Simulation summary

VN (P63/mmc, no. 194), biaxially strained by +0.5% in the (0001) plane; PET-OMat-S (machine-learned potential); energy relative to the unstrained cell: 0.868 meV/atom; mean in-plane stress, positive in tension: 3.182 GPa
TiVO4 (Cmmm, no. 65), -2% uniaxial deformation along [001]; SevenNet-l3i5 (machine-learned potential); energy relative to the unstrained cell: 3.062 meV/atom; uniaxial stress, positive in tension: -4.581 GPa
BaSnF6 (R-3), +1.5% biaxial strain in the (0001) plane, other dimensions held; PET-OMAD-S (machine-learned potential); energy relative to the unstrained cell: 1.646 meV/atom; mean in-plane stress, positive in tension: 1.110 GPa
MoCo2 (Fd-3m, no. 227), (001) plane strained biaxially by +2.4%, remaining dimensions unchanged; PBEsol (remark: doubtful); energy relative to the unstrained cell: 22.66 meV/atom
ordered Ta0.5Nb0.5P (Imm2, no. 44), -1% uniaxial deformation along [100]; PBEsol; energy relative to the unstrained cell: 1.269 meV/atom; uniaxial stress, positive in tension: -2.601 GPa
B2 MgAg (Pm-3m), -1.5% biaxial strain in the (111) plane; EAM (force field); energy relative to the unstrained cell: 4.582 meV/atom; mean in-plane stress, positive in tension: -2.543 GPa
Mn2CoNi (Pmmm), -0.5% biaxial strain in the (001) plane; PET-OMat-S (machine-learned potential); energy relative to the unstrained cell: 0.769 meV/atom; mean in-plane stress, positive in tension: -2.362 GPa
ordered Hf0.75Zr0.25O2 (P-42m, no. 111), +0.5% uniaxial deformation along [001]; PBE; energy relative to the unstrained cell: 0.165 meV/atom; uniaxial stress, positive in tension: 1.282 GPa
cubic SrTiO3, biaxially strained by +1.5% in the (111) plane; PBEsol; energy relative to the unstrained cell: 5.768 meV/atom; mean in-plane stress, positive in tension: 5.383 GPa
ordered In0.5Ga0.5Se (P-3m1, no. 164), (0001) plane strained biaxially by +2.4%, remaining dimensions unchanged; PET-OMAD-S+D3(BJ) (machine-learned potential); energy relative to the unstrained cell: 9.067 meV/atom; mean in-plane stress, positive in tension: 2.283 GPa
ordered GaP0.875As0.125 (R3, no. 146), biaxially strained by +1% in the (0001) plane; PBEsol; energy relative to the unstrained cell: 1.780 meV/atom; mean in-plane stress, positive in tension: 1.663 GPa
ordered Ga0.5Al1.5O3 (Pm, no. 6), biaxially strained by +2.4% in the (001) plane; PBEsol; energy relative to the unstrained cell: 16.28 meV/atom; mean in-plane stress, positive in tension: 11.24 GPa
marcasite FeS2 (Pnnm), +2% biaxial strain in the (001) plane; PBE; energy relative to the unstrained cell: 10.72 meV/atom; mean in-plane stress, positive in tension: 6.263 GPa
WSeTe, sheet, +2.25% uniaxial strain along a shortest lattice vector; rev-vdW-DF2; energy relative to the unstrained cell: 5.146 meV/atom; uniaxial stress, positive in tension: 2.104 N/m
MgAu2Al (P63/mmc), -3% uniaxial strain along [0001]; PBE (remark: doubtful); energy relative to the unstrained cell: 8.228 meV/atom
WSe3 (P-421m), +1.6% biaxial strain in the (001) plane, other dimensions held; MACE-MPA-0+D3(BJ) (machine-learned potential) (remark: doubtful: it relaxed to a cell whose proportions differ from the given one's by over 8%); energy relative to the unstrained cell: 1.779 meV/atom; mean in-plane stress, positive in tension: 0.566 GPa